ZrCu9In2 (space group R-3m) | GGA-PBEsol | electronic density of states near the Fermi level (within about 0.4 eV): 0.450 states/eV per atom
Ti3Ru (space group Fm-3m), W atom occupying a Ti lattice site (next to 4 Ru and 4 Ti), 1 in 24 | r²SCAN+rVV10 | energy of substitution: 0.79 eV
NbW2ReSe8 (space group Imm2), neutral W-on-Se antisite (site 1 of 4), 24-atom cell, from the pure elements | DFT-LDA (remark: doubtful: it includes the strain energy of another functional's geometry) | formation energy: 5.95 eV
Ta5Cr (space group Cmmm), (010) surface, 13.6 Å film | BEEF-vdW (remark: doubtful: it includes the strain energy of another functional's geometry) | surface energy per unit area: 2.54 J m-2